rev-vdW-DF2 run on CHOH* dissociation to HCO* + H* at the (100) surface of iridium (remark: this method missed its lab check) finished: activation barrier from the adsorbed reactant = 0.48 eV
RPBE//rev-vdW-DF2 run on PF* dissociation to F* and P* on the Co/Si-terminated CoSi2(110) surface finished: activation barrier from the adsorbed reactant = 0.47 eV
rev-vdW-DF2 run on the reaction cyclo[C(CHC)CCCHCH]* → cyclo[CCCCHCH]* + CHC* on Ru(10-15) precovered with 8.9 O per nm², 1.35 nm² cell (remark: this method missed its lab check on clean surfaces' barriers; the layer rearranges into a higher form than its reference, and a lower one may exist; the search may have missed a lower arrangement of the layer) finished: activation barrier from the adsorbed reactant = 1.50 eV, reverse activation barrier from the separately adsorbed products = 0.65 eV, energy of the transition state less that on the clean surface, both relative to the gas = 2.18 eV
optB88-vdW//rev-vdW-DF2 run on CH3CH* dissociation to CH2CH* + H* at the (100) surface of rhodium (remark: the same calculation in rev-vdW-DF2 missed its lab check) finished: activation barrier from the adsorbed reactant = 0.50 eV
optB88-vdW//rev-vdW-DF2 run on the reaction CH3OH* → CH3* + OH* on Mo(321) precovered with 1.2 C6H6 per nm², 1.67 nm² cell (remark: the same calculation in rev-vdW-DF2 missed its lab check on clean surfaces' barriers) finished: activation barrier from the adsorbed reactant = 0.74 eV, reverse activation barrier from the separately adsorbed products = 2.99 eV
optB88-vdW//rev-vdW-DF2 run on surface reaction AlH(CH3)2* → AlH(CH3)* + CH3* on NiAl(110) (Al/Ni termination) precovered with 1.2 iPr-dad/nm², 1.64 nm² cell, iPr-dad: 1,4-diisopropyl-1,4-diazabutadiene (remark: the same calculation in rev-vdW-DF2 missed its lab check on clean surfaces' barriers) finished: activation barrier from the adsorbed reactant = 0.62 eV, reverse activation barrier from the separately adsorbed products = 0.13 eV, energy of the transition state relative to the gas-phase reactant = -1.26 eV
rev-vdW-DF2 run on reaction Ru(cyclo[C(CH2CH2)CHCHCHCH])(EtCp)* → Ru(EtCp)* + cyclo[C(CH2CH2)CHCHCHCH]* on Al/Ru-terminated RuAl(110) (remark: this method missed its lab check; an adsorbate's ring lies on the surface, and has nearly left its metal) finished: activation barrier from the adsorbed reactant = 0.61 eV
r2SCAN+rVV10//rev-vdW-DF2 run on cleavage of CH2CCHNH* into CH2CCHN* and H* on the Al/Cu-terminated (101) surface of θ-phase CuAl2 (remark: the same calculation in rev-vdW-DF2 missed its lab check) finished: activation barrier from the adsorbed reactant = 1.98 eV